Computed values

DFT-PBEsol run on cubic KTO, -2.4% equibiaxial strain in (001) finished: computed band gap = 2.13 eV [measured: unstrained KTaO3 (perovskite, Pm-3m): band gap 3.5 eV]